Calculated properties

When the reaction Al(CH3)3Cl* + WCl4* → Al(CH3)2Cl* + W(CH3)Cl4* on W(110) is calculated with rev-vdW-DF2 (remark: this method missed its lab check; a bond is so stretched that an adsorbate may be little more than its pieces; the barrier may be far too high, as the path may not begin at the reactant's lowest pose; the path may not begin at the reactant's pose; only an estimate, as no saddle converged), the activation barrier from the separately adsorbed reactants is 1.77 eV.
When the reaction IrCp(CO)2* + O* → Ir(CO)2* + cyclo[CH(O)CHCHCHCH]* on Ir(211) is calculated with RPBE//rev-vdW-DF2 (remark: a pose with a barely broken bond is lower; a much lower path may exist; only an estimate, as no saddle converged), the activation barrier from the separately adsorbed reactants is 2.65 eV.
We ran r2SCAN+rVV10//rev-vdW-DF2 on the Al(CH$_{3}$)$_{2}$Cl* + TiF$_{4}$* ⟶ Al(CH$_{3}$)$_{2}$ClF* + TiF$_{3}$* step at the Al-terminated γ-TiAl (110) slab (remark: the same calculation in rev-vdW-DF2 missed its lab check; a much lower path may exist; the slab's lower magnetic state isn't used) and found that its activation barrier from the separately adsorbed reactants is 1.90 eV.
We ran RPBE//rev-vdW-DF2 on the elementary step RhCl(CO)$_{2}$* + B* → Rh(CO)$_{2}$* + BCl* on Rh(211) (remark: a lower path, on which other bonds change too, may exist; the barrier may be too low, as DFT didn't follow the whole path) and found that its activation barrier from the separately adsorbed reactants is 0.93 eV.
When the Langmuir–Hinshelwood reaction between C$_{6}$H$_{6}$* and O* giving cyclo[CCHCHCHCHCH]* and OH* on Ru(0001) is calculated with rev-vdW-DF2 (remark: this method missed its lab check), the activation barrier from the separately adsorbed reactants is 1.84 eV.
When the TiI₄ + SiH₃ → TiI₃ + SiH₃I reaction with all species adsorbed on Si-terminated TiSi₂(111) in the C54 structure is calculated with r2SCAN+rVV10//rev-vdW-DF2 (remark: the same calculation in rev-vdW-DF2 missed its lab check), the activation barrier from the separately adsorbed reactants is 0.41 eV.
We ran optB88-vdW//rev-vdW-DF2 on the reaction of surface-bound HfI$_{2}$ with one hydrogen adatom to yield HfI and HI, both adsorbed, on the Si-terminated (210) face of HfSi (b axis shortest, a axis longest) (remark: the same calculation in rev-vdW-DF2 missed its lab check; the saddle is only one stage's, and another may be higher; DFT didn't follow the whole path) and found that its activation barrier from the separately adsorbed reactants is 2.74 eV.
When the elementary step MoO$_{2}$Br$_{2}$* + B* → MoO$_{2}$Br* + BBr* on Mo(110) is calculated with RPBE//rev-vdW-DF2, the activation barrier from the separately adsorbed reactants is 1.04 eV.
When the reaction NH2* + O* → NH* + OH* on Co/Si-terminated CoSi(100) is calculated with optB88-vdW//rev-vdW-DF2 (remark: the same calculation in rev-vdW-DF2 missed its lab check), the activation barrier from the separately adsorbed reactants is 1.19 eV.
When the reaction Ni(EtCp)* + H* → Ni* + EtCpH* on Ni-terminated δ-Ni2Si(100) (axes b < a < c) (EtCpH: 1-ethylcyclopentadiene) is calculated with optB88-vdW//rev-vdW-DF2 (remark: the same calculation in rev-vdW-DF2 missed its lab check; the saddle is only one stage's, and another may be higher; DFT didn't follow the whole path), the activation barrier from the separately adsorbed reactants is 0.70 eV.
We ran rev-vdW-DF2 on Al(CH$_{3}$CH(CH$_{2}$)CH$_{3}$)2* + CoCl$_{2}$* → Al(CH$_{3}$CH(CH$_{2}$)CH$_{3}$)2Cl* + CoCl* on the Al/Co-terminated CoAl(110) surface (remark: this method missed its lab check; the program warned about an electronic state; the barrier may be too low, as DFT didn't follow the whole path) and found that its activation barrier from the separately adsorbed reactants is 0.41 eV.
We ran RPBE//rev-vdW-DF2 on *IrCl(CO)$_{3}$ + *H → *Ir(CO)$_{3}$ + *HCl on the mixed Al/Ir-terminated IrAl(110) surface (remark: an earlier saddle may be higher) and found that its activation barrier from the separately adsorbed reactants is 0.61 eV.
When the Langmuir–Hinshelwood step AlI$_{2}$* + Ti(N(CH$_{3}$)$_{2}$)2Cl$_{2}$* → AlClI$_{2}$* + Ti(N(CH$_{3}$)$_{2}$)2Cl* on the Al-terminated Al$_{3}$Ti(110) facet is calculated with RPBE//rev-vdW-DF2 (remark: further bonds break past the saddle), the activation barrier from the separately adsorbed reactants is 0.67 eV.
When the surface reaction RhF$_{5}$* + AlH$_{3}$F* ⟶ RhHF$_{5}$* + AlH$_{2}$F* on the Al/Rh-terminated RhAl(110) slab is calculated with RPBE//rev-vdW-DF2 (remark: only an estimate, as no saddle converged; further bonds break past the saddle), the activation barrier from the separately adsorbed reactants is 1.78 eV.
When the reaction Ni(acac)* + H* → Ni* + Hacac* on Ni(111) (Hacac: acetylacetone (enol), acac: acetylacetonate) is calculated with r2SCAN+rVV10//rev-vdW-DF2 (remark: the same calculation in rev-vdW-DF2 missed its lab check; the saddle is only one stage's, and another may be higher; DFT didn't follow the whole path), the activation barrier from the separately adsorbed reactants is 1.36 eV.
When the reaction Ni(CH2CHCH2)(Cp)* + H* → Ni(Cp)* + CH3CHCH2* on Si-terminated NiSi2(111) is calculated with r2SCAN+rVV10//rev-vdW-DF2 (remark: the same calculation in rev-vdW-DF2 missed its lab check; only an estimate, as no saddle converged), the activation barrier from the separately adsorbed reactants is 1.56 eV.
When the surface reaction NbCl$_{5}$(ads) + SiI$_{3}$(ads) → NbCl$_{4}$(ads) + SiClI$_{3}$(ads) on Si-terminated NbSi$_{2}$(10$\bar{1}$2) is calculated with optB88-vdW//rev-vdW-DF2 (remark: the same calculation in rev-vdW-DF2 missed its lab check; a lower path, on which other bonds change too, may exist; further bonds break past the saddle), the activation barrier from the separately adsorbed reactants is 0.95 eV.
We ran optB88-vdW//rev-vdW-DF2 on the reaction Ti(N(CH3)2)2CpN* + H* → Ti(N(CH3)2)CpN* + HN(CH3)2* on N/Ti-terminated TiN(100) (remark: the same calculation in rev-vdW-DF2 missed its lab check) and found that its activation barrier from the separately adsorbed reactants is 1.02 eV.
When the reaction MoO2Br2* + H* → MoO2Br* + HBr* on Si-terminated hexagonal MoSi2(10-11) is calculated with r2SCAN+rVV10//rev-vdW-DF2 (remark: the same calculation in rev-vdW-DF2 missed its lab check), the activation barrier from the separately adsorbed reactants is 1.66 eV.
When the reaction Si3H8* + Cl* → SiH3SiH2SiH2* + HCl* on Si-terminated ZrSi2(021) (axes c < a < b) is calculated with rev-vdW-DF2 (remark: this method missed its lab check; a pose with a barely broken bond is lower; a lower minimum lies just before the saddle; probably too high; only an estimate, as no saddle converged; further bonds break past the saddle), the activation barrier from the separately adsorbed reactants is 0.80 eV.
We ran r2SCAN+rVV10//rev-vdW-DF2 on the conversion of adsorbed AlI$_{2}$ and adsorbed CuCl into adsorbed AlClI$_{2}$ and adsorbed Cu on Al-terminated θ-CuAl$_{2}$(001) (remark: the same calculation in rev-vdW-DF2 missed its lab check) and found that its activation barrier from the separately adsorbed reactants is 0.29 eV.
We ran optB88-vdW//rev-vdW-DF2 on the elementary reaction Ta(CH$_{3}$)(NH)Cl$_{2}$* + H* → Ta(NH)Cl$_{2}$* + CH$_{4}$* on ε-TaN(10$\bar{1}$1) with N termination (remark: the same calculation in rev-vdW-DF2 missed its lab check; the barrier may be far too high, as the path may not begin at the reactant's lowest pose) and found that its activation barrier from the separately adsorbed reactants is 1.55 eV.
When the reaction TaCl* + H* → Ta* + HCl* on Al-terminated Al3Ta(110) is calculated with RPBE//rev-vdW-DF2 (remark: a lower minimum lies just before the saddle; the top lies below the separated reactants or products), the activation barrier from the separately adsorbed reactants is 1.98 eV.